{"formula": "Y2O2Se (yttrium oxyselenide)", "sg": "#139", "xc": "PET-OMat-S (machine-learned potential)", "average volume per atom [Å³ per atom]": 17.9}
{"formula": "ordered ZnS0.875Se0.125", "sg": "#156", "case": "+0.75% (0001) biaxial strain", "xc": "Stillinger-Weber (force field)", "average volume per atom [Å³ per atom]": 20.3}
{"formula": "ErHoCoAl5", "sg": "#160", "xc": "GGA-PBE", "average volume per atom [Å³ per atom]": 18.6}
{"formula": "LaBiAl2O6", "sg": "I-42m", "case": "+1.5% uniaxial strain along [100]", "xc": "r²SCAN", "average volume per atom [Å³ per atom]": 10.9}